First-principles data

compound & space group & functional & excitonic binding energy EB from the Mott–Wannier model [eV] & exciton Bohr radius (Wannier-Mott model) [angstrom] \\
\hline
orthorhombic BeSiN2 & - & the Wannier-Mott model (on r2SCAN's masses and permittivity) & 0.310 & 5.4 \\
KLiTe & P63/mmc, no. 194 & the Wannier-Mott model (on r2SCAN's masses and permittivity) & 0.161 & 11.2 \\